Relaxed structures from a DFT study of these cases:
- an O vacancy with added H near the interface of amorphous La2O3 on amorphous SiO2
- an O vacancy near the interface of amorphous La2O3 on amorphous SiO2

They can include metastable forms and reference structures, such as a clean host or a free molecule. Learned potentials proposed many of the starting structures, and made any amorphous part.

A periodic cell (HLa36O123Si35, net moment 1 μB), relaxed in r2SCAN:
195
Lattice="11 0 0 0 11 0 0 0 26.0342" pbc="T T T"
O 4.771 5.685 0.05
La 4.85 10.45 0.091
O 5.732 8.1 0.237
La 1.374 0.933 0.443
O 0.933 8.133 0.434
O 7.435 10.878 0.489
La 8.723 2.978 0.73
O 2.757 3.358 0.747
O 9.983 0.473 0.766
O 0.132 3.456 0.816
La 10.393 6.218 0.929
O 2.992 10.552 1.151
La 2.926 6.897 1.258
O 6.147 3.172 1.418
O 8.753 4.912 2.157
La 7.334 9.073 2.261
O 5.426 10.531 2.39
O 1.103 5.962 2.486
La 6.387 5.199 2.612
O 8.628 2.102 2.825
O 9.432 8.034 2.801
O 1.392 1.25 2.888
O 4.068 5.592 2.892
La 10.155 0.269 3.252
La 2.511 3.692 3.316
O 2.842 8.243 3.262
La 6.379 1.487 3.423
La 3.103 10.736 3.589
O 6.369 7.473 3.857
La 0.596 7.76 3.887
O 4.067 2.13 4.029
O 8.082 10.288 4.118
La 9.374 3.871 4.412
O 6.804 4.012 4.454
O 0.641 9.978 4.597
H 6.171 7.914 4.758
O 0.759 3.793 4.921
La 3.926 6.908 4.864
O 10.026 1.641 5.09
La 8.559 8.033 5.383
O 3.44 4.8 5.574
O 6.412 1.325 5.73
O 9.527 5.976 5.712
O 1.799 7.389 5.912
La 1.165 1.615 5.972
O 2.939 10.86 6.052
La 5.245 3.328 6.181
La 8.479 0.555 6.451
La 1.286 5.22 6.808
O 9.528 9.165 7.004
La 1.2 9.475 7.017
O 8.681 3.028 7.502
O 1.545 2.999 7.729
O 10.841 0.568 7.784
La 4.867 10.53 7.755
La 8.441 5.346 7.991
O 4.815 1.833 8.205
O 6.062 4.595 8.153
O 7.312 0.126 8.443
O 10.741 5.319 8.598
O 2.783 9.616 8.586
O 2.765 5.497 8.812
La 7.014 2.391 9.198
La 10.573 2.796 9.178
La 4.763 6.662 9.212
La 3.198 3.044 9.37
La 9.431 10.076 9.368
O 5.192 8.976 9.672
O 8.481 4.262 10.083
O 9.171 1.315 10.291
La 1.084 6.095 10.45
O 0.258 8.89 10.597
O 1.169 3.741 10.722
O 2.575 1.216 10.805
La 2.676 9.776 10.856
O 6.001 6.493 11.184
O 3.131 7.222 11.159
O 4.167 3.806 11.521
O 6.521 2.347 11.571
La 6.414 8.837 11.574
O 8.521 9.913 11.581
La 8.004 5.312 12.01
La 8.548 1.175 12.426
Si 5.393 3.157 12.393
O 4.847 10.511 12.363
La 2.018 2.574 12.537
O 10.726 6.267 12.664
La 10.271 8.769 12.744
La 4.241 6.092 12.852
O 0.061 1.498 13.113
O 6.012 4.408 13.198
O 1.564 9.724 13.161
O 8.891 3.443 13.274
O 1.967 4.999 13.306
O 8.181 7.543 13.341
O 4.605 2.054 13.35
Si 4.78 0.445 13.652
Si 0.599 5.635 13.88
O 5.67 7.755 13.86
O 9.605 10.697 14.165
O 3.43 0.172 14.507
O 6.171 0.319 14.545
Si 10.677 0.832 14.549
Si 7.122 7.737 14.558
Si 2.102 10.236 14.578
Si 9.473 3.552 14.765
O 10.742 4.577 14.781
O 0.981 6.886 14.921
O 0.983 0.197 15.309
O 9.956 2.096 15.348
O 7.404 9.132 15.365
O 3.547 6.412 15.463
O 2.523 8.944 15.48
O 8.262 4.099 15.718
O 7.368 6.592 15.694
Si 2.235 7.401 15.792
Si 6.729 10.5 15.848
O 5.622 4.754 16.202
Si 7.219 5.146 16.364
Si 4.229 5.438 16.624
O 7.794 0.379 16.705
O 5.454 10.204 16.813
O 3.076 4.347 16.957
O 2.08 7.316 17.41
O 0.955 2.918 17.741
O 4.479 6.399 17.907
Si 8.275 1.142 18.038
O 7.583 5.174 17.961
O 9.887 1.329 18.124
O 7.554 2.585 18.17
Si 2.361 3.574 18.181
Si 3.338 7.435 18.44
Si 5.199 9.885 18.368
O 3.925 8.919 18.521
O 3.406 2.424 18.615
Si 10.741 2.553 18.754
O 9.74 3.823 18.93
Si 8.118 3.943 18.862
O 6.541 9.179 18.991
O 4.861 0.261 19.162
O 7.869 0.358 19.39
O 1.96 4.571 19.41
Si 3.797 1.325 19.726
O 2.877 6.973 19.897
Si 7.586 9.907 20
O 2.468 0.539 20.214
O 0.383 2.166 20.206
O 9.024 9.187 20.262
O 7.565 4.07 20.376
Si 2.526 5.55 20.564
Si 1.129 0.979 21.025
O 4.453 2.163 20.959
O 3.876 4.826 21.082
O 0.086 10.76 21.085
O 0.302 8.168 21.27
Si 10.258 9.402 21.316
O 6.754 10.06 21.378
Si 4.427 3.521 21.833
O 1.526 5.93 21.797
Si 7.462 3.812 21.954
Si 1.329 7.476 22.32
O 2.84 8.125 22.317
O 8.04 2.35 22.398
O 5.894 3.849 22.397
O 1.653 1.472 22.482
O 8.197 4.995 22.753
O 9.573 9.494 22.771
Si 6.311 10.049 22.901
O 3.508 3.289 23.152
O 4.766 9.661 23.206
O 6.428 0.529 23.542
Si 3.855 8.349 23.534
Si 2.467 2.139 23.712
O 7.204 8.982 23.724
Si 7.612 1.635 23.8
O 0.82 7.756 23.829
O 4.86 7.131 23.861
O 9.098 7.138 23.909
Si 8.798 8.705 23.923
Si 8.405 5.692 24.194
O 8.868 0.842 24.474
O 1.367 2.939 24.619
O 3.378 1.285 24.744
O 7.06 2.708 24.839
O 0.953 10.302 24.838
O 6.989 6.04 24.923
O 3.033 8.634 24.925
Si 1.315 8.785 25.048
O 9.281 4.883 25.233
Si 5.618 6.813 25.289
O 9.188 9.301 25.382
La 4.908 3.401 25.603
O 1.495 5.486 25.741
Si 8.879 10.863 25.806
Si 1.422 3.92 25.987

A periodic cell (HLa36O123Si35, net moment 1 μB), relaxed in r2SCAN:
195
Lattice="11 0 0 0 11 0 0 0 26.0342" pbc="T T T"
La 4.855 10.445 0.094
O 5.697 8.091 0.233
O 0.951 8.149 0.377
La 1.38 0.895 0.483
O 7.426 10.858 0.508
La 8.772 2.949 0.741
O 9.985 0.445 0.788
O 2.778 3.319 0.767
O 0.161 3.388 0.85
La 10.416 6.288 0.917
O 2.987 10.45 1.167
La 2.917 7.002 1.289
O 6.139 3.152 1.419
O 8.835 4.897 2.18
La 7.282 9.01 2.318
O 5.407 10.511 2.415
O 1.093 6.049 2.503
La 6.476 5.238 2.562
O 8.624 2.07 2.842
O 4.129 5.628 2.831
O 9.59 8.126 2.763
O 1.368 1.114 2.929
La 10.134 0.132 3.266
La 2.623 3.786 3.296
La 6.35 1.503 3.381
O 2.862 8.207 3.389
La 3.075 10.635 3.612
O 6.486 7.379 3.733
O 4.057 2.18 4.067
La 0.482 7.607 4.072
O 8.057 10.213 4.204
La 9.402 3.864 4.364
O 6.869 4.091 4.461
O 0.616 9.868 4.652
La 4.262 6.976 4.767
O 0.819 3.846 4.867
O 10.073 1.624 5.063
La 8.318 8.018 5.442
O 3.515 4.899 5.513
O 9.789 6.19 5.533
O 6.45 1.405 5.677
La 1.233 1.687 5.826
O 2.875 10.94 6.11
La 5.285 3.373 6.159
O 2.117 7.517 6.228
La 8.465 0.588 6.428
La 1.367 5.199 6.794
H 2.666 7.789 6.992
O 9.409 9.226 7.008
La 0.992 9.681 7.08
O 8.683 3.052 7.491
O 1.574 3.014 7.658
O 10.815 0.611 7.814
La 4.776 10.513 7.795
La 8.455 5.349 8.025
O 4.814 1.837 8.175
O 6.066 4.573 8.204
O 7.273 0.138 8.427
O 10.769 5.305 8.534
O 2.712 9.376 8.518
O 2.786 5.485 8.793
La 10.582 2.759 9.122
La 6.995 2.398 9.191
La 4.772 6.674 9.212
La 3.214 3.04 9.336
La 9.29 10.074 9.38
O 5.108 9.036 9.748
O 8.489 4.298 10.077
O 9.141 1.328 10.279
La 1.071 6.066 10.428
O 0.204 8.922 10.592
O 2.563 1.178 10.72
O 1.166 3.721 10.678
La 2.641 9.72 10.823
O 5.978 6.504 11.197
O 3.088 7.2 11.169
O 4.153 3.786 11.506
O 6.505 2.335 11.564
La 6.361 8.847 11.632
O 8.46 9.926 11.597
La 7.989 5.328 12.018
La 8.539 1.192 12.425
Si 5.377 3.145 12.385
O 4.784 10.494 12.395
La 2.011 2.536 12.481
O 10.717 6.257 12.646
La 10.253 8.771 12.728
La 4.216 6.07 12.852
O 0.061 1.498 13.116
O 1.558 9.729 13.145
O 5.993 4.398 13.187
O 4.583 2.048 13.344
O 8.874 3.454 13.278
O 1.945 4.961 13.283
O 8.169 7.536 13.355
Si 4.745 0.443 13.672
Si 0.589 5.619 13.861
O 5.658 7.726 13.885
O 9.584 10.701 14.146
O 3.395 0.19 14.535
Si 10.663 0.825 14.546
O 6.143 0.315 14.552
Si 7.114 7.727 14.576
Si 2.085 10.226 14.573
Si 9.463 3.552 14.768
O 10.727 4.58 14.78
O 0.985 6.871 14.895
O 0.95 0.163 15.312
O 9.944 2.092 15.342
O 7.389 9.133 15.366
O 3.538 6.385 15.452
O 2.523 8.926 15.456
O 8.259 4.094 15.731
O 7.372 6.591 15.718
Si 2.233 7.384 15.776
Si 6.717 10.502 15.852
O 5.625 4.743 16.201
Si 7.219 5.141 16.381
Si 4.228 5.421 16.618
O 7.79 0.39 16.689
O 5.455 10.204 16.831
O 3.083 4.327 16.961
O 2.078 7.304 17.394
O 0.955 2.906 17.743
O 4.481 6.395 17.89
Si 8.274 1.141 18.03
O 7.579 5.168 17.978
O 9.884 1.327 18.12
O 7.552 2.583 18.182
Si 2.366 3.55 18.182
Si 3.335 7.422 18.427
Si 5.195 9.871 18.382
O 3.917 8.908 18.517
O 3.405 2.393 18.61
Si 10.741 2.545 18.759
O 9.743 3.817 18.935
Si 8.12 3.937 18.878
O 6.533 9.16 19.009
O 4.855 0.239 19.186
O 7.865 0.343 19.37
O 1.973 4.542 19.416
Si 3.789 1.306 19.737
O 2.88 6.949 19.881
Si 7.591 9.899 19.998
O 2.459 0.526 20.229
O 0.38 2.157 20.211
O 9.03 9.181 20.25
O 7.579 4.065 20.396
Si 2.534 5.532 20.562
Si 1.123 0.974 21.041
O 4.445 2.153 20.962
O 3.881 4.814 21.098
O 0.073 10.76 21.105
O 0.313 8.167 21.235
Si 10.258 9.391 21.311
O 6.786 10.08 21.385
Si 4.425 3.503 21.845
O 1.529 5.926 21.785
Si 7.467 3.801 21.974
Si 1.342 7.478 22.285
O 2.853 8.126 22.278
O 8.058 2.344 22.416
O 5.895 3.822 22.407
O 1.651 1.469 22.495
O 8.18 4.987 22.787
O 9.572 9.453 22.767
Si 6.321 10.065 22.9
O 3.512 3.266 23.166
O 4.769 9.681 23.165
Si 3.871 8.362 23.491
O 6.432 0.54 23.555
Si 2.468 2.12 23.734
O 7.2 8.995 23.735
Si 7.626 1.634 23.822
O 4.891 7.155 23.817
O 0.828 7.768 23.79
O 9.07 7.124 23.949
Si 8.79 8.695 23.934
Si 8.382 5.676 24.234
O 8.871 0.829 24.501
O 1.378 2.929 24.643
O 3.382 1.265 24.764
O 0.969 10.325 24.805
O 7.085 2.716 24.856
O 3.046 8.647 24.878
O 6.958 6.009 24.967
Si 1.331 8.806 24.997
O 9.271 4.881 25.272
Si 5.58 6.811 25.273
O 9.194 9.29 25.387
La 4.918 3.417 25.6
O 1.493 5.465 25.806
Si 8.871 10.841 25.832
Si 1.436 3.894 26.023
O 4.678 5.702 26.024

A periodic cell (HLa36O123Si35, charge +1), relaxed in r2SCAN:
195
Lattice="11 0 0 0 11 0 0 0 26.0342" pbc="T T T"
O 4.727 5.653 0.009
Si 1.428 3.853 0.082
O 5.601 8.089 0.196
La 1.277 0.823 0.435
O 0.946 8.139 0.417
O 7.353 10.811 0.383
La 8.736 2.961 0.723
O 9.892 0.419 0.755
O 0.142 3.329 0.918
O 2.76 3.263 0.864
La 10.373 6.276 1.08
O 3.002 10.541 1.05
La 2.947 6.96 1.234
O 6.152 3.142 1.421
O 8.79 4.867 2.24
La 7.097 9.018 2.188
O 5.393 10.64 2.256
La 6.425 5.232 2.563
O 1.093 6.115 2.648
O 9.425 8.094 2.716
O 8.611 2.032 2.809
O 1.154 0.664 2.913
O 4.08 5.661 2.877
La 9.911 0.097 3.213
O 2.985 8.364 3.248
La 6.395 1.507 3.411
La 2.586 3.88 3.4
La 3.254 10.803 3.426
O 6.439 7.366 3.709
La 0.728 8.044 3.872
O 7.782 10.35 3.996
O 3.961 2.129 4.133
O 6.777 3.98 4.414
La 9.331 3.809 4.457
La 4.152 7.061 4.81
O 0.792 3.733 4.936
O 9.927 1.538 5.103
La 8.444 7.905 5.087
O 10.307 9.376 5.261
O 3.538 4.9 5.548
O 2.257 10.531 5.642
O 9.366 5.893 5.698
O 6.523 1.408 5.773
O 1.83 7.375 5.834
La 1.042 1.548 5.944
La 5.306 3.392 6.174
La 8.435 0.309 6.345
La 1.43 5.207 6.77
La 1.189 9.302 7.168
O 8.833 3.204 7.547
O 10.71 0.218 7.724
O 1.506 2.927 7.759
O 8.655 8.305 7.782
H 7.677 8.424 7.779
La 8.572 5.56 7.958
La 5.074 10.506 7.998
O 4.918 1.898 8.226
O 6.178 4.693 8.175
O 7.392 0.147 8.481
O 10.883 5.517 8.591
O 2.857 9.889 8.604
O 2.879 5.456 8.819
La 7.127 2.527 9.118
La 10.57 2.972 9.234
La 4.882 6.579 9.216
La 3.204 2.97 9.374
La 9.449 10.17 9.458
O 5.299 9.015 9.742
O 8.64 4.44 10.13
O 9.235 1.388 10.34
La 1.214 6.13 10.476
O 0.297 8.827 10.63
O 1.207 3.781 10.749
O 2.602 1.231 10.886
La 2.714 9.827 10.896
O 6.229 6.569 11.16
O 3.262 7.256 11.177
O 6.578 2.41 11.508
O 4.206 3.854 11.49
O 8.552 9.89 11.613
La 6.411 8.871 11.71
La 8.087 5.316 12.108
Si 5.436 3.189 12.342
O 4.812 10.521 12.4
La 8.563 1.212 12.461
La 2.045 2.626 12.583
O 10.727 6.294 12.652
La 10.337 8.802 12.824
La 4.298 6.098 12.879
O 0.101 1.54 13.162
O 6.051 4.43 13.172
O 1.593 9.783 13.175
O 4.655 2.089 13.308
O 8.906 3.428 13.337
O 1.997 5.076 13.273
O 8.237 7.585 13.396
Si 4.785 0.492 13.667
Si 0.621 5.679 13.866
O 5.723 7.741 13.901
O 9.627 10.742 14.181
O 3.428 0.265 14.527
O 6.184 0.343 14.534
Si 10.707 0.865 14.592
Si 7.173 7.763 14.615
Si 2.134 10.278 14.602
Si 9.515 3.573 14.819
O 10.788 4.599 14.763
O 0.999 6.948 14.885
O 0.994 0.194 15.352
O 10.005 2.127 15.405
O 3.555 6.41 15.445
O 7.413 9.179 15.389
O 2.592 8.965 15.451
O 8.315 4.152 15.759
O 7.426 6.63 15.75
Si 2.265 7.428 15.773
Si 6.729 10.547 15.866
O 5.657 4.794 16.191
Si 7.25 5.18 16.411
Si 4.245 5.442 16.62
O 7.789 0.442 16.702
O 5.441 10.26 16.809
O 3.108 4.332 16.938
O 2.087 7.338 17.382
O 0.953 2.931 17.727
O 4.479 6.413 17.894
O 7.585 5.205 18.006
Si 8.27 1.18 18.055
O 9.88 1.356 18.138
O 7.553 2.624 18.199
Si 2.371 3.569 18.164
Si 3.337 7.449 18.428
Si 5.191 9.909 18.365
O 3.923 8.934 18.498
O 3.397 2.409 18.612
Si 10.747 2.578 18.759
O 9.75 3.851 18.941
Si 8.128 3.972 18.905
O 6.543 9.195 18.952
O 4.85 0.266 19.186
O 7.848 0.377 19.386
O 1.973 4.58 19.377
Si 3.786 1.333 19.748
O 2.868 6.981 19.876
Si 7.584 9.913 19.973
O 0.391 2.189 20.205
O 9.028 9.205 20.217
O 2.464 0.552 20.257
O 7.583 4.1 20.419
Si 2.518 5.555 20.542
Si 1.113 1 21.044
O 4.439 2.187 20.97
O 3.864 4.843 21.083
O 0.069 10.781 21.089
O 0.291 8.179 21.24
Si 10.248 9.414 21.29
O 6.749 10.04 21.35
Si 4.406 3.542 21.848
O 1.491 5.919 21.754
Si 7.445 3.798 21.988
Si 1.301 7.46 22.283
O 2.814 8.103 22.275
O 7.988 2.311 22.384
O 5.873 3.865 22.415
O 1.6 1.513 22.508
O 9.546 9.477 22.736
O 8.201 4.92 22.845
Si 6.3 10.013 22.868
O 3.475 3.316 23.162
O 4.752 9.622 23.168
O 6.395 0.488 23.533
Si 3.837 8.309 23.484
Si 2.439 2.166 23.728
O 7.184 8.941 23.692
Si 7.58 1.598 23.791
O 4.838 7.085 23.809
O 0.804 7.707 23.804
O 9.093 7.107 23.853
Si 8.782 8.669 23.882
Si 8.408 5.688 24.247
O 8.849 0.807 24.44
O 3.367 1.282 24.719
O 1.376 2.948 24.696
O 7.039 2.666 24.844
O 0.923 10.266 24.781
O 3.014 8.605 24.872
O 6.992 6.077 24.967
Si 1.298 8.752 25.003
O 9.272 4.93 25.338
Si 5.571 6.79 25.254
O 9.174 9.259 25.341
La 4.883 3.359 25.634
Si 8.818 10.809 25.76
O 1.493 5.432 25.944
La 4.819 10.497 25.942

A periodic cell (HLa36O123Si35, charge +3), relaxed in HSE06:
195
Lattice="11 0 0 0 11 0 0 0 26.0342" pbc="T T T"
Si 1.457 3.8 0.053
O 4.608 5.783 0.078
O 0.916 8.082 0.285
O 5.657 8.139 0.272
La 1.336 0.735 0.448
O 7.405 10.815 0.54
La 8.723 2.948 0.77
La 10.517 6.148 0.765
O 9.944 0.433 0.851
O 2.771 3.23 0.879
O 0.133 3.418 0.909
O 3.055 10.348 1.064
La 2.913 7.209 1.261
O 6.122 3.352 1.567
O 8.863 4.956 2.213
La 7.166 9.123 2.412
O 5.413 10.742 2.398
O 1.135 6.116 2.481
La 6.542 5.372 2.709
O 1.238 0.661 2.947
O 8.613 2.092 2.911
O 4.174 5.911 2.943
O 9.391 8.433 2.946
La 2.684 4.109 3.245
La 10.009 0.079 3.319
O 2.733 8.389 3.387
La 3.257 10.727 3.408
La 6.421 1.626 3.464
La 0.469 7.646 4.084
O 6.447 7.585 4.094
O 3.64 2.312 4.288
La 9.556 3.983 4.302
O 7.844 10.504 4.266
O 6.878 4.048 4.482
O 0.953 4.023 4.826
La 4.101 7.215 4.829
O 10.269 1.753 5.04
O 10.598 9.495 5.33
La 8.495 8.264 5.436
O 9.652 6.182 5.541
La 1.483 1.81 5.585
O 3.658 5.139 5.646
O 6.229 1.408 5.806
O 2.885 10.737 5.887
O 1.892 7.509 6.082
La 5.326 3.573 6.204
La 8.557 0.941 6.394
La 1.518 5.283 6.853
La 1.353 9.599 7.126
O 8.756 3.089 7.483
O 1.54 2.887 7.63
La 5.018 10.91 7.57
O 8.416 8.092 7.787
O 10.564 0.262 7.875
La 8.676 5.674 7.951
O 6.234 4.885 8.05
O 4.902 2.071 8.248
O 7.311 0.275 8.27
O 10.894 5.401 8.598
H 6.733 8.51 8.592
O 3.089 9.981 8.675
O 2.862 5.304 8.884
O 5.862 8.666 9.019
La 10.566 2.794 9.093
La 7.099 2.638 9.205
La 4.857 6.411 9.283
La 9.209 10.05 9.279
La 3.07 2.858 9.417
O 8.501 4.513 10.067
O 9.078 1.416 10.254
La 1.199 5.987 10.523
O 0.205 8.906 10.561
O 1.097 3.68 10.714
O 2.435 1.194 10.936
La 2.443 9.861 10.889
O 3.284 7.25 11.091
O 6.129 6.516 11.212
O 4.154 3.82 11.436
O 6.538 2.428 11.525
O 8.386 9.841 11.5
La 6.365 8.787 11.694
La 8.011 5.257 12.127
Si 5.351 3.16 12.339
O 4.819 10.475 12.277
La 8.524 1.177 12.39
La 1.937 2.615 12.621
O 10.634 6.291 12.648
La 10.212 8.78 12.727
La 4.24 6.095 12.902
O 0.046 1.469 13.111
O 1.917 5.109 13.123
O 4.566 2.018 13.245
O 5.935 4.406 13.177
O 1.458 9.627 13.155
O 8.841 3.372 13.296
O 8.097 7.601 13.303
Si 4.72 0.41 13.581
Si 0.558 5.653 13.828
O 5.643 7.76 13.868
O 9.557 10.684 14.079
O 3.329 0.141 14.364
O 6.076 0.267 14.503
Si 10.64 0.785 14.535
O 10.796 4.473 14.648
Si 7.095 7.756 14.591
Si 2.043 10.16 14.552
Si 9.48 3.504 14.77
O 0.954 6.835 14.911
O 0.921 0.102 15.287
O 9.947 2.049 15.341
O 3.514 6.319 15.43
O 2.534 8.87 15.408
O 7.352 9.154 15.373
O 8.321 4.143 15.711
O 7.385 6.582 15.665
Si 2.225 7.338 15.78
Si 6.666 10.528 15.857
O 5.656 4.748 16.18
Si 7.245 5.149 16.387
O 7.74 0.449 16.646
Si 4.234 5.369 16.616
O 5.421 10.235 16.841
O 3.118 4.246 16.937
O 2.078 7.274 17.384
O 0.954 2.858 17.731
O 4.473 6.362 17.862
Si 8.244 1.156 18.017
O 7.607 5.175 17.973
O 9.855 1.325 18.111
O 7.546 2.605 18.19
Si 2.37 3.496 18.168
Si 3.339 7.39 18.42
Si 5.174 9.858 18.392
O 3.913 8.873 18.485
O 3.394 2.347 18.636
Si 10.736 2.524 18.757
O 9.756 3.811 18.925
Si 8.139 3.946 18.892
O 6.519 9.14 18.989
O 4.82 0.196 19.229
O 7.818 0.327 19.326
O 1.971 4.525 19.36
Si 3.757 1.266 19.774
O 2.902 6.904 19.869
Si 7.585 9.882 19.964
O 0.367 2.14 20.211
O 9.036 9.195 20.212
O 2.423 0.495 20.262
O 7.615 4.072 20.418
Si 2.507 5.49 20.53
O 4.395 2.109 21.012
Si 1.096 0.969 21.067
O 3.806 4.752 21.13
O 0.35 8.198 21.16
O 0.026 10.78 21.175
Si 10.253 9.379 21.284
O 6.797 10.043 21.367
O 1.477 5.907 21.719
Si 4.389 3.466 21.877
Si 7.436 3.834 21.991
Si 1.345 7.461 22.199
O 2.875 8.067 22.243
O 5.864 3.824 22.391
O 1.643 1.478 22.518
O 8.025 2.406 22.52
O 9.564 9.329 22.739
O 8.09 5.051 22.821
Si 6.341 10.014 22.875
O 3.532 3.231 23.247
O 4.786 9.641 23.176
Si 3.874 8.317 23.459
O 6.459 0.476 23.566
O 0.814 7.728 23.707
O 7.2 8.94 23.727
Si 2.482 2.072 23.763
Si 7.571 1.638 23.876
O 4.897 7.135 23.854
Si 8.787 8.662 23.951
O 9.058 7.093 24.142
Si 8.309 5.659 24.29
O 8.843 0.907 24.594
O 1.394 2.822 24.738
O 3.385 1.192 24.786
O 3.015 8.607 24.826
O 0.942 10.272 24.778
Si 1.309 8.749 24.904
O 6.942 2.626 24.967
O 6.902 5.974 25.074
O 9.188 4.787 25.283
Si 5.549 6.84 25.329
O 9.201 9.334 25.361
La 4.893 3.522 25.69
O 1.557 5.367 25.836
Si 8.848 10.843 25.859
La 4.897 10.505 25.961

A periodic cell (HLa36O123Si35, charge +3), relaxed in HSE06:
195
Lattice="11 0 0 0 11 0 0 0 26.0342" pbc="T T T"
Si 1.466 3.792 0.037
O 4.603 5.8 0.078
O 0.929 8.093 0.276
O 5.659 8.149 0.27
La 1.356 0.721 0.44
O 7.424 10.806 0.532
La 10.552 6.145 0.728
O 9.961 0.438 0.839
La 8.744 2.951 0.758
O 2.787 3.232 0.858
O 0.148 3.427 0.91
O 3.077 10.311 1.055
La 2.94 7.271 1.264
O 6.126 3.388 1.565
O 8.89 4.977 2.187
La 7.184 9.159 2.441
O 5.433 10.784 2.389
O 1.172 6.141 2.453
La 6.573 5.413 2.684
O 1.254 0.66 2.922
O 8.621 2.105 2.896
O 4.21 5.949 2.94
O 9.407 8.48 2.955
La 2.724 4.144 3.21
La 10.028 0.087 3.312
La 6.419 1.684 3.448
O 2.758 8.409 3.396
La 3.279 10.744 3.389
La 0.483 7.639 4.079
O 6.467 7.61 4.108
O 3.658 2.313 4.216
La 9.593 4.012 4.267
O 7.863 10.525 4.298
O 6.923 4.088 4.46
O 0.999 4.052 4.798
La 4.127 7.242 4.834
O 10.3 1.782 5.021
O 10.657 9.528 5.308
La 8.541 8.284 5.448
La 1.525 1.839 5.53
O 9.711 6.204 5.48
O 3.693 5.16 5.644
O 6.225 1.451 5.794
O 2.924 10.778 5.881
O 1.908 7.523 6.085
La 5.394 3.669 6.212
La 8.597 0.963 6.381
La 1.552 5.286 6.853
La 1.37 9.617 7.105
La 5.069 0.049 7.433
O 8.773 3.088 7.499
O 1.577 2.866 7.601
O 8.617 8.085 7.766
O 10.548 0.273 7.883
O 6.288 4.945 8.018
La 8.722 5.699 7.965
O 7.3 0.244 8.203
O 4.936 2.149 8.216
O 10.92 5.347 8.584
O 3.132 9.921 8.67
O 2.88 5.271 8.888
La 10.603 2.73 9.05
La 7.131 2.678 9.221
H 4.496 9.136 9.185
La 4.859 6.376 9.345
La 9.172 9.998 9.255
La 3.077 2.844 9.415
O 5.389 8.744 9.385
O 8.46 4.564 10.084
O 9.049 1.439 10.23
La 1.189 5.942 10.547
O 0.185 8.927 10.579
O 1.099 3.642 10.709
O 2.406 1.164 10.912
La 2.411 9.851 10.915
O 3.209 7.16 11.151
O 6.113 6.52 11.258
O 4.153 3.806 11.427
O 6.514 2.389 11.524
O 8.359 9.837 11.486
La 6.306 8.809 11.733
La 8.001 5.279 12.16
Si 5.34 3.14 12.34
O 4.728 10.459 12.329
La 8.519 1.174 12.37
La 1.923 2.588 12.619
O 10.623 6.281 12.656
La 10.184 8.78 12.729
La 4.22 6.07 12.94
O 0.033 1.461 13.13
O 5.928 4.381 13.181
O 1.886 5.062 13.154
O 1.437 9.644 13.169
O 4.534 2.015 13.251
O 8.822 3.364 13.299
O 8.093 7.594 13.336
Si 4.669 0.412 13.618
Si 0.534 5.639 13.847
O 5.627 7.742 13.903
O 9.52 10.685 14.074
O 3.276 0.176 14.415
O 6.033 0.261 14.524
Si 10.604 0.779 14.549
Si 7.082 7.75 14.615
Si 2.007 10.166 14.577
O 10.748 4.483 14.678
Si 9.445 3.497 14.779
O 0.938 6.83 14.918
O 0.866 0.08 15.317
O 9.915 2.045 15.352
O 3.49 6.319 15.448
O 2.511 8.871 15.415
O 7.333 9.156 15.387
O 8.278 4.126 15.715
O 7.377 6.583 15.695
Si 2.201 7.34 15.792
Si 6.639 10.524 15.87
O 5.632 4.753 16.189
Si 7.222 5.144 16.401
Si 4.212 5.371 16.631
O 7.715 0.448 16.652
O 5.399 10.223 16.857
O 3.098 4.246 16.951
O 2.056 7.281 17.396
O 0.941 2.85 17.739
O 4.452 6.364 17.876
Si 8.229 1.149 18.022
O 7.589 5.165 17.986
O 9.839 1.318 18.112
O 7.529 2.595 18.205
Si 2.357 3.483 18.177
Si 3.316 7.389 18.433
Si 5.162 9.847 18.409
O 3.895 8.871 18.513
O 3.387 2.333 18.632
Si 10.722 2.515 18.762
O 9.74 3.801 18.935
Si 8.123 3.937 18.902
O 6.508 9.124 18.996
O 4.821 0.188 19.246
O 7.813 0.311 19.329
O 1.962 4.5 19.381
Si 3.751 1.259 19.776
O 2.873 6.893 19.875
Si 7.586 9.863 19.96
O 0.353 2.126 20.215
O 9.039 9.175 20.195
O 2.417 0.486 20.258
O 7.597 4.07 20.426
Si 2.499 5.476 20.54
O 4.384 2.107 21.013
Si 1.09 0.955 21.065
O 3.809 4.753 21.135
O 0.349 8.179 21.154
O 0.026 10.761 21.168
Si 10.252 9.36 21.272
O 6.814 10.024 21.371
O 1.474 5.89 21.735
Si 4.381 3.461 21.881
Si 7.424 3.834 21.998
Si 1.346 7.45 22.198
O 2.877 8.056 22.239
O 5.854 3.811 22.409
O 1.641 1.461 22.514
O 8.026 2.411 22.527
O 9.555 9.314 22.723
O 8.069 5.06 22.82
Si 6.347 10.008 22.874
O 3.517 3.226 23.247
O 4.79 9.637 23.162
Si 3.881 8.312 23.449
O 6.461 0.473 23.559
O 0.812 7.728 23.703
O 7.202 8.945 23.744
Si 2.48 2.054 23.76
O 4.911 7.136 23.848
Si 7.574 1.634 23.877
Si 8.791 8.66 23.95
O 9.056 7.091 24.146
Si 8.304 5.659 24.29
O 8.85 0.903 24.585
O 1.386 2.792 24.739
O 3.391 1.177 24.778
O 3.021 8.603 24.813
O 0.954 10.275 24.76
Si 1.318 8.751 24.891
O 6.942 2.612 24.976
O 6.903 5.971 25.088
O 9.194 4.779 25.265
Si 5.552 6.849 25.329
O 9.227 9.335 25.351
La 4.902 3.545 25.677
O 1.563 5.354 25.794
Si 8.866 10.841 25.851
La 4.925 10.514 25.952
